DFT results

Compound & Space group & System & Method & Remark & Result & measured \\
\hline
C$_{8}$H$_{6}$Br$_{2}$N$_{2}$ & Pca2$_{1}$ & - & rVV10 & - & directionally averaged hole effective mass (harmonic mean) 1.603 m₀; G$_{VRH}$ 5.63 GPa; polycrystalline Young's modulus (Hill) 14.82 GPa; Poisson's ratio (Voigt–Reuss–Hill average) 0.316 & - \\
C$_{2}$H$_{6}$Se$_{6}$ & P2$_{1}$/c & -1.5% uniaxial strain parallel to [010] & r²SCAN+D3(BJ)+SOC & - & directionally averaged hole effective mass (harmonic mean) 1.826 m₀; ΔE vs. the undeformed cell 0.116 meV per atom; axial stress under uniaxial loading (tensile positive) -0.139 GPa & - \\
Sn$_{2}$ZrSSe$_{5}$ & P3m1 & - & HSE06 & doubtful & directionally averaged hole effective mass (harmonic mean) 0.578 m₀ & - \\
NaLiMgZrSe$_{4}$ & P2/m & -1% uniaxial strain parallel to [100] & r²SCAN & - & directionally averaged hole effective mass (harmonic mean) 0.479 m₀; ΔE vs. the undeformed cell 0.580 meV per atom; axial stress under uniaxial loading (tensile positive) -0.861 GPa & - \\
Ba2ZnS3 & Pnma & +1.6% biaxial strain in the (001) plane, other dimensions held & GGA-PBEsol & - & directionally averaged hole effective mass (harmonic mean) 0.691 m₀; ΔE vs. the undeformed cell 4.334 meV per atom; average of the two in-plane principal stresses (tension taken as positive) 1.628 GPa & - \\
SrTe3 & P-421m & - & GAM & - & directionally averaged hole effective mass (harmonic mean) 0.828 m₀; G$_{VRH}$ 7.33 GPa; polycrystalline Young's modulus (Hill) 19.39 GPa; c$_{11}$ 33.36 GPa; c$_{12}$ 24.69 GPa & - \\
MoWN$_{4}$ & P-6m2 & - & revTPSS & - & directionally averaged hole effective mass (harmonic mean) 0.415 m₀ & - \\
C$_{10}$H$_{2}$Br$_{2}$O$_{2}$S$_{2}$ & C2/c & - & r²SCAN+rVV10 & - & directionally averaged hole effective mass (harmonic mean) 1.827 m₀ & - \\
In$_{3}$Ga$_{4}$AlP$_{8}$ & Pm & [100], [010] shear strain component = +2.25% & LDA & - & directionally averaged hole effective mass (harmonic mean) 0.193 m₀ & - \\
Al$_{3}$BP$_{3}$Sb & Amm2 & - & GGA-PBEsol & - & directionally averaged hole effective mass (harmonic mean) 0.293 m₀ & - \\
C$_{10}$H$_{6}$Ga$_{2}$F$_{4}$N$_{4}$ & C2/m & -1.5% uniaxial strain parallel to [001] & rVV10 & doubtful & directionally averaged hole effective mass (harmonic mean) 2.332 m₀ & - \\
In$_{2}$AlPAs$_{2}$ & Pm & +2% uniaxial deformation along [001], cell otherwise fixed & r²SCAN & - & directionally averaged hole effective mass (harmonic mean) 0.144 m₀; ΔE vs. the undeformed cell 4.073 meV per atom; axial stress under uniaxial loading (tensile positive) 2.546 GPa & - \\
K$_{2}$YAsO$_{4}$ & P2/m & - & GGA-PBEsol & - & directionally averaged hole effective mass (harmonic mean) 0.861 m₀; median energy of optical transitions 6.119 eV & - \\
Si & C2/m & +3.6% (010) biaxial strain & LDA & - & directionally averaged hole effective mass (harmonic mean) 0.267 m₀; ΔE vs. the undeformed cell 31.38 meV per atom; average of the two in-plane principal stresses (tension taken as positive) 6.562 GPa & unstrained Si (phase not stated): hole mass = 0.16 m_e (smallest effective mass) \\
C$_{5}$FeO$_{5}$ & C2/c & at 1 GPa & r²SCAN+D3(BJ) & doubtful & directionally averaged hole effective mass (harmonic mean) 5.750 m₀ & - \\
Rb$_{2}$LaSbTe$_{3}$S & Pm & - & AM05 & doubtful & directionally averaged hole effective mass (harmonic mean) 0.710 m₀ & - \\
CdGeTeO$_{6}$ & P312 & - & GGA-PBEsol & doubtful & directionally averaged hole effective mass (harmonic mean) 1.216 m₀ & - \\
CaTeO$_{3}$ & P2$_{1}$/c & keeping the SrTeO$_{3}$ lattice & r²SCAN & doubtful & directionally averaged hole effective mass (harmonic mean) 3.077 m₀ & - \\
KMgCuS$_{2}$ & P2/c & - & r²SCAN & doubtful & directionally averaged hole effective mass (harmonic mean) 1.032 m₀ & - \\
InAl6BN8 & P3m1 & - & rev-vdW-DF2 & - & directionally averaged hole effective mass (harmonic mean) 0.788 m₀ & - \\
SnSi$_{3}$O$_{6}$ & R3 & keeping the SnGe$_{3}$O$_{6}$ lattice & SCAN & - & directionally averaged hole effective mass (harmonic mean) 0.626 m₀ & - \\
LaYIn2O6 & P4/mmm & - & r²SCAN & doubtful & directionally averaged hole effective mass (harmonic mean) 0.652 m₀ & - \\
C$_{6}$H$_{7}$NS$_{3}$ & P2$_{1}$/m & - & HISS & doubtful & directionally averaged hole effective mass (harmonic mean) 1.844 m₀ & - \\
C$_{20}$H$_{18}$ & C2 & - & rVV10 & - & directionally averaged hole effective mass (harmonic mean) 3.402 m₀ & - \\
SnZn6S7 & R3m & - & GGA-PBEsol & doubtful: the gap is so narrow that the bands may be inverted & directionally averaged hole effective mass (harmonic mean) 0.543 m₀ & - \\
FeGa$_{3}$ & P4$_{2}$/mnm & [100], [001] shear strain component = +6.75% & GGA-PBEsol & - & directionally averaged hole effective mass (harmonic mean) 0.843 m₀; ΔE vs. the undeformed cell 19.89 meV per atom; σ$_{shear}$ 6.022 GPa & - \\
Zn$_{7}$S$_{2}$Se$_{2}$Te$_{3}$ & R3m & - & r²SCAN & - & directionally averaged hole effective mass (harmonic mean) 0.321 m₀ & - \\
CdSbO2F & P21/m & -2% uniaxial strain along [010] & rev-vdW-DF2 & - & directionally averaged hole effective mass (harmonic mean) 0.876 m₀; ΔE vs. the undeformed cell 1.805 meV per atom; axial stress under uniaxial loading (tensile positive) -1.825 GPa & - \\
BiF$_{3}$ & P6$_{3}$/mmc & - & TASK & - & directionally averaged hole effective mass (harmonic mean) 1.679 m₀ & - \\
AgHF$_{2}$ & P6$_{3}$/mmc & - & GGA-PBEsol & doubtful & directionally averaged hole effective mass (harmonic mean) 5.333 m₀ & - \\
C$_{18}$H$_{12}$F$_{4}$ & P-1 & -2% uniaxial strain parallel to [010] & r²SCAN+D3(BJ) & doubtful & directionally averaged hole effective mass (harmonic mean) 0.660 m₀ & - \\
SO2 & Aea2 & at 3 GPa & EV93 & - & directionally averaged hole effective mass (harmonic mean) 1.767 m₀ & - \\